* the gas-phase silylation RuOF4 + SiHCl3 → RuO(SiCl3)F3 + HF: transition-state theory with Eckart tunneling on CCSD(T)//ωB97X-D3(BJ) (remark: not checked against measurements; its basis overbinds saddles with such heavy atoms, so the barrier is probably too low) decadic logarithm of the reaction rate constant in cm³ per molecule per second at 100 °C in the high-pressure limit -32.6, decadic logarithm of the reaction rate constant in cm³ per molecule per second at 200 °C in the high-pressure limit -28.9, decadic logarithm of the reaction rate constant in cm³ per molecule per second at 300 °C in the high-pressure limit -26.4, decadic logarithm of the reaction rate constant in cm³ per molecule per second at 400 °C in the high-pressure limit -24.6
* gaseous Si(O)MeF, name: fluoro(methyl)oxosilicon: G0W0@ωB97X-D3(BJ)//ωB97X-D3(BJ) binding energy of occupied level 7 counted down from the HOMO, degenerate levels counted once 17.0 eV, binding energy of occupied level 8 counted down from the HOMO, degenerate levels counted once 19.1 eV
* wurtzite GaN (P63mc), Li on Ga's site, charge -2, C3v symmetry, local vibrational mode: the highest of 7, mostly of atoms other than the defect's Li, 2-fold degenerate: PBEsol at r²SCAN's lattice (remark: may lie within the host's longitudinal optical band) wave number within the harmonic approximation 734 cm⁻¹
* COOH adsorbed on Mo(321) already carrying 10.8 F adatoms per square nanometre, surface cell area 1.11 nm²: RPBE//rev-vdW-DF2 (remark: the same calculation in rev-vdW-DF2 missed its lab check on clean surfaces; the layer rearranges into a higher form than its reference, and a lower one may exist) formation energy E_f with respect to gaseous H2O, CH4 and H2 2.75 eV, change in adsorption energy relative to the clean surface (positive = weaker binding) 1.53 eV
* amorphous In-Ga oxide (In:Ga = 1:2), O atom (bonded to 1 In and 2 Ga; 3.81 Å from the defect) at interstitial H (charge +1; as a hydroxyl; nearest metals Ga at 2.5 Å, In at 2.6 Å, Ga at 2.6 Å, In at 2.7 Å and In at 2.9 Å): r2SCAN (remark: such values missed their lab check; a learned potential made the glass) ¹⁷O quadrupole coupling constant (C_Q) 4.89 MHz, asymmetry ηQ of the quadrupole coupling tensor 0.15
* [Ce(C3H6NO3)(H2O)6]2+ (solvent: water), capped square antiprismatic, doublet, ligand bound by 1 alcohol OH, 1 amine N and 1 carboxyl O, protonated at coordinated alcohol O; ligand, in any protonation state: L-serinate: ωB97M-V/SMD//B3LYP-D4 with no outer waters highest occupied orbital eigenvalue εH -8.948 eV, energy of the lowest unoccupied molecular orbital (which may be diffuse) 0.247 eV, Gibbs energy of solvation in a continuum solvent -1027.5 kJ mol⁻¹, total dipole moment (COM origin) 25.76 D
* m-ZrO2, substitutional Os impurity at the Zr site, charge +1, spin 3/2, about C1 symmetry, nucleus: Zr with 7 O at 2.04 to 2.35 Å, 3.38 Å from the atom with the most spin: DD-PBE0 on HSE06 geometries net unpaired spin inside the atomic Voronoi polyhedron 0.008 electrons
* amorphous In-Ga-Zn-O (In:Ga:Zn = 10:1:1), O atom (bonded to 4 In at 2.17 to 2.23 Å), pristine, quenched model 7: HSE06 on r²SCAN geometries (remark: such values missed their lab check; a learned potential made the glass) ¹⁷O quadrupole coupling constant (C_Q) 2.53 MHz
* amorphous SiO2 with 1.4 free OH per nm², etch step (*O)2Si(OH)2 + H2O(g) → (*O)Si(OH)3 + *OH (H2O breaking the Si-O back bond, with a neighbouring group of the surface as the proton's relay; once the site has reacted with 1 H2O), at the Si that starts bonded to O at 1.61, O at 1.63, O at 1.63 and O at 1.64 Å, whose 1.63 Å bond breaks, 1.45 nm² cell: r²SCAN+rVV10 (remark: one patch of a glass that a learned potential made; one site of one small amorphous model; other bonds change too; the surface is metastable, as it has a lower form) ZPE correction to ΔE_rxn (product relative to separated reactants) 0.13 eV
* amorphous InGaZnO4, In atom (bonded to 5 O; 3.01 Å from the defect) at an O vacancy with one H 2.3 Å away (charge -1; as H on metal; the missing O was bonded to 3 In and 1 Ga; the metals nearest to the vacant site are In at 1.9 Å, In at 1.9 Å, Ga at 2.1 Å, In at 2.6 Å and Ga at 3.6 Å): LAK on r²SCAN geometries (remark: such values missed their lab check, which had only other elements; a learned potential made the glass; it may ionize in a larger cell; metals trap two of the electrons, and in HSE06 such forms are almost never as stable as charge +1) ¹¹⁵In NQCC (C_Q) -178 MHz
* amorphous In-Ga oxide (In:Ga = 2:1), O atom (bonded to 2 In and 1 Ga; 3.93 Å from the defect) at an O vacancy (charge +2; the missing O was bonded to 2 In and 1 Ga; nearest metals Ga at 2.1 Å, In at 2.3 Å, In at 2.4 Å, In at 3.4 Å and In at 3.6 Å): LAK on r²SCAN geometries (remark: such values missed their lab check; a learned potential made the glass) ¹⁷O quadrupole coupling constant (C_Q) 3.30 MHz
* amorphous Ga-Zn mixed oxide with a molar Ga-to-Zn ratio of 2:1, O atom (of a hydroxyl; neighbours Ga at 1.93 Å (which has 5 O), Zn at 2.18 Å (5 O), Zn at 2.24 Å (5 O); H at 0.971 Å; 0.97 Å from the defect) at interstitial H (charge +1; as a hydroxyl; nearest metals Ga at 2.3 Å, Zn at 2.6 Å, Zn at 2.6 Å, Ga at 3.0 Å and Zn at 3.3 Å), broadening of 1 eV, energy axis shifted so the ZnO peak matches experiment: LAK with a full core hole on r²SCAN geometries (remark: not checked against measurements; a learned potential made the glass) O K-edge XANES peak height (absolute cross section, peak 1 of 3) 1.97 Mb, O K-edge XAS peak cross-section (peak 2 of 3) 0.64 Mb, oxygen K-edge X-ray absorption cross section at peak 3 of 3 0.57 Mb
* wurtzite GaN co-doped with Li (4.17% of cation sites) and Ta (4.17% of cation sites), 0 GPa, Ga44Li2Ta2N48 quasirandom supercell, single configuration: r²SCAN+rVV10 (remark: not checked against measurements) open-circuit LA velocity along c, vL^D 7.67 km s⁻¹
* S segregant at the N-terminated Mo(110)/WC-type TaN(0001) coincidence interface, area per solute 1.05 nm², supercell with 15:14 surface cells, rotation angle 0.4°, in-plane strains in TaN of 1.4% and -0.7%: RPBE (remark: the same calculation in r2SCAN missed its lab check; an idealized interface, with no sites tried inside the TaN; the fracture surfaces are metastable) Rice-Wang change in cleavage work per impurity atom (negative when embrittling), impurity left on the Mo side of the cleaved interface -3.81 eV
* TaSi2 (P6222), Nb on Ta's site: optB86b-vdW on r²SCAN geometries (remark: not checked against measurements) defect formation energy of dissolved Nb, chemical potentials fixed by bulk Nb and bulk Ta -0.25 eV
* β-Si3N4, substitutional Hg impurity at the Si site, charge +1, spin 3/2, about C1 symmetry, nucleus: Hg with 4 N at 2.04 to 2.15 Å, part of the defect, 2.13 Å from the atom with the most spin: DD-PBE0 on HSE06 geometries (remark: the ground state is unsure; the isotropic part lacks core polarization) A_iso(¹⁹⁹Hg) -478 MHz, anisotropic ¹⁹⁹Hg hyperfine constant b (A∥ = a + 2b) 18.6 MHz
* fluorinated β-Ga2O3(010), with 11.6 F per nm², ligand transfer F* + TiBr4 → Br* + TiFBr3, which hands Br to a top Ga atom (originally bonded to 3 F and 2 O), 1.37 nm² cell: transition-state theory on ωB97M-V//r²SCAN+rVV10 (remark: r2SCAN+rVV10 missed its lab check on barriers; a higher saddle may lie on the way; the products lie above the transition state; the surface is metastable, as it has a lower form) log10(k/s⁻¹) from the adsorbed state at 150 °C 5.7, log10(k/s⁻¹) from the adsorbed state at 250 °C 7.0, log10(k/s⁻¹) from the adsorbed state at 350 °C 7.9
* adsorbed cyclo-CH2CH2CH2CH2CH2CH2CHCH on the (100) surface of iridium: detailed balance with unit sticking on r²SCAN+rVV10//rev-vdW-DF2 (remark: the same calculation in rev-vdW-DF2 missed its lab check on binding energies) base-10 logarithm of the desorption rate constant in s⁻¹ at 200 °C -6.9, base-10 logarithm of the desorption rate constant in s⁻¹ at 300 °C -2.6, base-10 logarithm of the desorption rate constant in s⁻¹ at 400 °C 0.5
* Si(001)-(2×1):H, neutral Al atom on Si's site, 2.36 nm² supercell: r²SCAN+rVV10 (remark: this method missed its lab check; a state is metallic, and so sensitive to the k-mesh) segregation energy from the ninth atomic layer to the top atomic layer (negative if favourable) -0.04 eV, segregation energy from the ninth atomic layer to the second atomic layer, negative if favorable 0.02 eV, ΔE_seg, 9th-to-3rd-layer inter-row site, negative = favorable -0.23 eV, E(layer 3, under a dimer row) − E(layer 9), negative if favorable 0.21 eV, ΔE_seg, 9th-to-4th-layer inter-row site, negative = favorable -0.12 eV, E_seg from layer 9 to layer 4 under a dimer row, negative if favourable 0.18 eV
* hexagonal Os (P63/mmc), Se on Os's site at the I2 stacking fault on (0001): RPBE on r²SCAN geometries (remark: not checked against measurements; the reference site may not be converged) segregation energy at the site closest to the fault plane (negative = bound) -0.753 eV
* amorphous In-Ga oxide (In:Ga = 3:1), Ga atom (bonded to 4 O at 1.82 to 1.94 Å), defect-free, quenched sample 8: HSE06 on r²SCAN geometries (remark: such values missed their lab check; a learned potential made the glass) ⁷¹Ga quadrupolar coupling constant C_Q 18.4 MHz
* bare (0001)-oriented Ru, band of the bend of CH bonded to two C and Ru (mixed with the C-C stretch of CH bonded to two C and Ru; the highest in wavenumber of 7 such; 2 modes per cell) at the reacting site after the step RuCp2 → Ru(C5H5)* + C5H5*, cell area 1.0 nm²: r²SCAN+rVV10 (remark: not checked against measurements; the product may have lower forms) infrared intensity per cell for polarization perpendicular to the surface 0.0 km/mol
* precursor complex in the gas-phase ligand metathesis of Mo(CH3)3Cl2 with Al(CH3)3 giving Mo(CH3)4Cl and Al(CH3)2Cl, multiplicity = 2: ωB97X-D3(BJ) Mo-Cl bond length (bond that breaks during the reaction) 2.36 Å, Mayer bond index of the Mo-Cl bond that the reaction cleaves 0.90, Al-C bond length (bond that breaks during the reaction) 1.97 Å, Mayer bond index of the Al-C bond that the reaction cleaves 1.03, Mo-C bond distance (bond that forms during the reaction) 3.83 Å, Mayer bond index of the Mo-C bond that the reaction creates 0.00
* β-SiC, substitutional Ag impurity at the Si site, 3C polytype, charge +1, spin 1, about C3v symmetry, nucleus: C with 3 Si at 1.85 to 1.88 Å and 1 Ag at 2.13 Å, with the most spin, mean of 3 alike: r²SCAN on HSE06 geometries net unpaired spin inside the atomic Voronoi polyhedron 0.392 electrons